DFT results

Pt4MoW (P4/mmm, #123) / hybrid DFT (HSE06) / C33: 442.7 GPa / C44: 117.0 GPa / νH: 0.305 / polycrystalline longitudinal sound velocity: 4.839 km s⁻¹ / transverse sound velocity vt of the polycrystalline aggregate: 2.562 km s⁻¹ / elastic-constant Debye temperature TD: 345.0 K
GaIn6ScN8 (P3m1, #156) / DFT (PBEsol) / C33: 230.2 GPa / C44: 48.38 GPa / νH: 0.328 / polycrystalline longitudinal sound velocity: 5.782 km s⁻¹ / transverse sound velocity vt of the polycrystalline aggregate: 2.925 km s⁻¹ / elastic-constant Debye temperature TD: 397.7 K
CuMgSr (P4/nmm, #129) / DFT (PBEsol) / C33: 37.86 GPa / C44: 17.88 GPa / orientationally averaged unscreened plasma frequency: 4.744 eV / in-plane Drude plasma frequency: 5.227 eV / Drude plasma energy ħω_p along the c axis: 3.588 eV / direction-averaged ρλ: 13.68 10⁻¹⁶ Ω m²
V2Ta5 (R-3m, #166) / DFT (PBEsol) / C33: 276.7 GPa / C44: 62.23 GPa / νH: 0.363 / polycrystalline longitudinal sound velocity: 4.419 km s⁻¹ / transverse sound velocity vt of the polycrystalline aggregate: 2.051 km s⁻¹ / elastic-constant Debye temperature TD: 270.9 K
Rh2LaSi2C (I4/mmm, #139) / DFT (PBEsol) / C33: 298.9 GPa / C44: 55.88 GPa / νH: 0.331 / polycrystalline longitudinal sound velocity: 6.038 km s⁻¹ / transverse sound velocity vt of the polycrystalline aggregate: 3.037 km s⁻¹ / elastic-constant Debye temperature TD: 402.4 K
SrLiSb (P4/nmm, #129) / DFT-LDA / C33: 53.27 GPa / C44: 27.27 GPa / νH: 0.217 / polycrystalline longitudinal sound velocity: 4.058 km s⁻¹ / transverse sound velocity vt of the polycrystalline aggregate: 2.439 km s⁻¹ / elastic-constant Debye temperature TD: 271.1 K
Nb2Pt (I4/mcm) / hybrid DFT (HSE06) / C33: 467.1 GPa / C44: 110.4 GPa / νH: 0.304 / polycrystalline longitudinal sound velocity: 5.566 km s⁻¹ / transverse sound velocity vt of the polycrystalline aggregate: 2.953 km s⁻¹ / elastic-constant Debye temperature TD: 378.4 K
Ti2S3Te (P3m1, #156) / rVV10 / C33: 47.26 GPa / C44: 11.12 GPa / νH: 0.256